Simulation summary

compound, symmetry, method, result
TlNi2IrO6, R3, r2SCAN+U, mean Tl Bader volume 15.8 Å3; mean Ni Bader volume 8.8 Å3; mean Ir Bader volume 11.6 Å3; mean O Bader volume 11.2 Å3
MgNi(TeO3)2, C2/c, r2SCAN+U, mean Mg Bader volume 4.4 Å3; mean Ni Bader volume 9.0 Å3; mean Te Bader volume 16.7 Å3; mean O Bader volume 12.9 Å3
Ir6Ga3Sn2B2, P-62m, DFT-r2SCAN, mean Ir Bader volume 18.8 Å3; mean Ga Bader volume 12.3 Å3; mean Sn Bader volume 17.2 Å3; mean B Bader volume 6.0 Å3
Ni5ZnAl4, P4/mmm, DFT-r2SCAN, mean Ni Bader volume 16.6 Å3; mean Zn Bader volume 11.4 Å3; mean Al Bader volume 5.7 Å3
YIrAl4Si2, P4/mmm, DFT-r2SCAN, mean Y Bader volume 16.6 Å3; mean Ir Bader volume 40.3 Å3; mean Al Bader volume 7.0 Å3; mean Si Bader volume 28.2 Å3
ZrTcSb, I4/mmm, DFT-r2SCAN, mean Zr Bader volume 15.4 Å3; mean Tc Bader volume 18.0 Å3; mean Sb Bader volume 28.1 Å3
C17H21BrO, P21, r2SCAN+rVV10, mean C Bader volume 9.2 Å3; mean H Bader volume 6.9 Å3; mean O Bader volume 13.1 Å3; mean Br Bader volume 37.6 Å3
Ba8RhCuAu2, P2/m, DFT-r2SCAN, mean Ba Bader volume 44.1 Å3; mean Rh Bader volume 48.2 Å3; mean Cu Bader volume 48.9 Å3; mean Au Bader volume 54.5 Å3
Y4AsTe2S, P2/m, r2SCAN+rVV10, mean Y Bader volume 16.3 Å3; mean As Bader volume 33.1 Å3; mean Te Bader volume 39.4 Å3; mean S Bader volume 28.6 Å3
Ag3Al4, R3m, DFT-r2SCAN, mean Ag Bader volume 18.9 Å3; mean Al Bader volume 14.6 Å3
YSc2Ir, Pnma, DFT-r2SCAN, mean Y Bader volume 20.1 Å3; mean Sc Bader volume 16.6 Å3; mean Ir Bader volume 39.7 Å3
Cr2Pt6B, Fm-3m, DFT-r2SCAN, mean Cr Bader volume 10.5 Å3; mean Pt Bader volume 17.5 Å3; mean B Bader volume 4.6 Å3
RbMoF4, P21/c, r2SCAN+U, mean Rb Bader volume 26.0 Å3; mean Mo Bader volume 13.1 Å3; mean F Bader volume 15.1 Å3
La2CoAuC, P4/mmm, DFT-r2SCAN, mean La Bader volume 21.8 Å3; mean Co Bader volume 17.5 Å3; mean Au Bader volume 30.9 Å3; mean C Bader volume 13.9 Å3
Ca2BiF, P4/nmm, DFT-r2SCAN, mean Ca Bader volume 14.5 Å3; mean Bi Bader volume 54.5 Å3; mean F Bader volume 13.4 Å3
Mn2NbGa, Fm-3m, DFT-r2SCAN, mean Mn Bader volume 13.3 Å3; mean Nb Bader volume 16.6 Å3; mean Ga Bader volume 16.6 Å3
Ti2NbP2, P4/mbm, DFT-r2SCAN, mean Ti Bader volume 10.1 Å3; mean Nb Bader volume 16.9 Å3; mean P Bader volume 18.3 Å3
CoRh2Al4, P4/mmm, DFT-r2SCAN, mean Co Bader volume 15.3 Å3; mean Rh Bader volume 29.0 Å3; mean Al Bader volume 6.5 Å3
YPt7Sn2P2, I4/mmm, DFT-r2SCAN, mean Y Bader volume 11.9 Å3; mean Pt Bader volume 20.6 Å3; mean Sn Bader volume 21.1 Å3; mean P Bader volume 15.2 Å3
BaSm2FeS5, I4/mcm, DFT-r2SCAN, mean Ba Bader volume 25.6 Å3; mean Sm Bader volume 17.3 Å3; mean Fe Bader volume 12.3 Å3; mean S Bader volume 26.5 Å3
CuAl5Te8, C2, r2SCAN+rVV10, mean Cu Bader volume 17.0 Å3; mean Al Bader volume 8.7 Å3; mean Te Bader volume 45.2 Å3
MgCuAg14, Amm2, DFT-r2SCAN, mean Mg Bader volume 6.1 Å3; mean Cu Bader volume 15.5 Å3; mean Ag Bader volume 17.9 Å3
anticotunnite dimagnesium germanide, -, DFT-r2SCAN, mean Mg Bader volume 7.1 Å3; mean Ge Bader volume 45.6 Å3
BaCu2, I41/amd, DFT-r2SCAN, mean Ba Bader volume 27.7 Å3; mean Cu Bader volume 22.8 Å3